Relaxed structures from a DFT study of the gas-phase ligand exchange IrCl(CO)3 + AlI3 → IrI(CO)3 + AlClI2

They can include metastable forms and fragments. Learned potentials proposed many of the starting structures.

The products' complex (1 Al, 3 C, 1 Cl, 3 I, 1 Ir and 3 O atoms, singlet), relaxed in ωB97X-D3(BJ):
12
pbc="F F F"
Ir -0.58 -0.708 -0.444
C -1.543 -0.285 1.199
O -2.101 -0.042 2.152
C 0.409 -1.109 -2.066
O 1.01 -1.319 -3.001
C -1.907 -1.941 -0.908
O -2.719 -2.695 -1.19
Cl 0.532 2.238 2.762
Al 1.559 1.763 0.988
I 3.665 2.917 0.505
I 1.811 -0.792 0.933
I -0.135 1.974 -0.93

An intermediate (1 Al, 3 C, 1 Cl, 3 I, 1 Ir and 3 O atoms, singlet), relaxed in ωB97X-D3(BJ):
12
pbc="F F F"
Ir 0.739 0.353 0.365
C 1.309 2.041 0.91
O 1.641 3.082 1.23
C 2.4 0.053 -0.603
O 3.384 -0.173 -1.123
C -0.286 0.16 2.003
O -0.796 0.017 3.007
Cl 0.104 -1.924 -0.231
Al -1.785 -1.173 -1.193
I -3.508 -1.097 0.557
I -2.216 -2.516 -3.195
I -0.987 1.177 -1.726
